DFT results

Cd2NF [R-3m]; AM05; density of states within about 0.2 eV of the Fermi level: 0.153 states/eV per atom; mean Fermi velocity: 2.266 10⁵ m/s; shear modulus (Hill average): 32.74 GPa; Young's modulus (Hill average): 88.30 GPa; elastic constant C11: 163.5 GPa; elastic constant C12: 81.46 GPa
TaNb3S8 [Cmmm], (100) surface, 8.5 Å film; r2SCAN meta-GGA; density of states within about 0.2 eV of the Fermi level: 0.716 states/eV per atom
Pd2Ni3(001) surface [C2/m], film thickness 16.4 Å; GGA-PBEsol; density of states within about 0.2 eV of the Fermi level: 1.671 states/eV per atom; spin polarisation near the Fermi level: -80.68 %; largest spin moment on one atom: 0.881 μB
AlCu [R-3m]; DFT-LDA; density of states within about 0.2 eV of the Fermi level: 0.333 states/eV per atom
Hf2ZrS5Te [Cm], 2D sheet, 2L; PBE+D3(BJ) (remark: doubtful); density of states within about 0.2 eV of the Fermi level: 0.104 states/eV per atom
ε-Ag3Sn [Pmmn]; vdW-DF-C09; density of states within about 0.2 eV of the Fermi level: 0.252 states/eV per atom
NiSi2 [Fm-3m], (111) surface, 9.3 Å film; GGA-PBE; density of states within about 0.2 eV of the Fermi level: 0.335 states/eV per atom
Zr2Si [I4/mcm]; DFT-LDA; density of states within about 0.2 eV of the Fermi level: 0.544 states/eV per atom
HfSeTe [P3m1], 2D sheet, 3L; DFT-LDA; density of states within about 0.2 eV of the Fermi level: 0.230 states/eV per atom
HfNi2Si2(100) surface [I4/mmm], film thickness 5.6 Å; GGA-PBE; density of states within about 0.2 eV of the Fermi level: 0.748 states/eV per atom
CoPtGeSi(001) surface [P2_1], film thickness 5.5 Å; GGA-PBE; density of states within about 0.2 eV of the Fermi level: 0.586 states/eV per atom
Mo3CrN4(10-10) surface [P-3m1], film thickness 7.4 Å; GGA-PBE (remark: doubtful); density of states within about 0.2 eV of the Fermi level: 0.729 states/eV per atom
GeSiP2 [Cm]; BLYP; density of states within about 0.2 eV of the Fermi level: 0.196 states/eV per atom; mean Fermi velocity: 12.80 10⁵ m/s
W2MoSi6(100) surface [C2/m], film thickness 7.8 Å; r2SCAN meta-GGA; density of states within about 0.2 eV of the Fermi level: 0.479 states/eV per atom
W(111) surface, film thickness 5.5 Å; GGA-PBEsol; density of states within about 0.2 eV of the Fermi level: 0.822 states/eV per atom
Ru2Rh(001) surface [Cmcm], film thickness 6.4 Å; GGA-PBEsol; density of states within about 0.2 eV of the Fermi level: 1.394 states/eV per atom